Within PBE, AgCoV (space group Imm2) (+3% biaxial (001) strain at constant perpendicular cell length) (remark: doubtful) is found to have a mean NN distance of 2.532 Å, a shortest Co nearest-neighbour distance of 2.427 Å and a longest center-to-vertex distance in the Co coordination polyhedron of 2.427 Å. Within LDA, AsBe2K2Sb (space group P-6m2) (remark: doubtful) is found to have a K_0 of 44 GPa. 1T-Se2Sn (space group P-3m1) ((0001) plane strained biaxially by -0.5%) was studied in MACE-MPA-0+D3(BJ) (machine-learned potential), where its E_strain equals 0.476 meV atom⁻¹ and its mean in-plane normal stress in the tension-positive convention equals -0.601 GPa. Mo3S6Se2W (space group Cm) ((100) plane strained biaxially by +4.5%) was studied in r2SCAN+D3(BJ), where its longest center-to-vertex distance in the W coordination polyhedron equals 2.556 Å and its strain along the (100) plane normal equals -1.672 %. Within MACE-MPA-0 (machine-learned potential), CdEuHgPd (space group F-43m) is found to have a lowest optical-branch frequency at the BZ center (negative for an imaginary mode) of 46.29 cm^-1. zinc-blende InP ((001) plane strained biaxially by +2%) was studied in HSE06@PBE, where its calculated band-gap energy equals 0.83 eV. In the lab, unstrained InP (sphalerite, F-43m) shows a band gap of 1.3 eV. CNbSiTi (space group R3m) was studied in SevenNet-l3i5 (machine-learned potential), where its volume equals 13.5 Å3/atom. AsB3P2 (space group I-4m2) (ε_[100] = -0.5%, uniaxial) was studied in PBEsol, where its reciprocal of the direction-averaged inverse hole effective mass equals 0.259 m0, its E_strain equals 0.360 meV atom⁻¹ and its uniaxial stress (tension positive) equals -1.805 GPa. Within vdW-DF, CNbRu (space group P-62m) (remark: doubtful: it includes the strain energy of another functional's geometry) is found to have a formation enthalpy of 0.04 eV per atom. Within PBEsol, Al3B2GaN6 (space group P3m1) (at 8 gigapascals) is found to have a volume change of -3.311 %. Within r2SCAN, N3NbTaV (space group Pm) ((100) plane strained biaxially by -2.4%) is found to have an a of 5.057 Å, a lattice constant b of 2.824 Å, a unit-cell edge length c of 8.231 Å, a mass density of 10.36 g/cm³, a mean NN distance of 2.130 Å and a shortest Nb nearest-neighbour distance of 2.147 Å. NbWO4 (space group Cmmm) was studied in PET-OMAD-S (machine-learned potential), where its volume equals 11.3 Å3/atom. Within rev-vdW-DF2, C3Ge (space group P-4m2) is found to have an elastic modulus C33 of 590.5 GPa, an elastic modulus C44 of 252.1 GPa, a Poisson's ratio (Voigt–Reuss–Hill average) of 0.149, a calculated Vickers hardness (empirical relation) of 34.26 GPa, an aggregate compressional wave velocity V_P of 10.33 km s⁻¹ and a transverse wave speed c_T in a polycrystalline solid of 6.634 km s⁻¹. Within PBE, a freestanding sheet of MoSSe (in-plane uniaxial ε = +0.75%, ⊥ shortest lattice translation) (remark: doubtful) is found to have an E_vac − E_VBM of 5.98 eV. Within r2SCAN, Ba2HfPbO6 (space group P4/mmm) (+2.4% uniaxial strain along [001]) is found to have an a of 4.211 Å, a unit-cell edge length c of 8.647 Å, a mass density of 8.191 g/cm³, a mean NN distance of 2.277 Å, a shortest O nearest-neighbour distance of 2.096 Å and a longest center-to-vertex distance in the O coordination polyhedron of 2.228 Å. Within PBEsol, GeHf2O8Zr (space group R3m) is found to have a volume of 10.3 Å3/atom.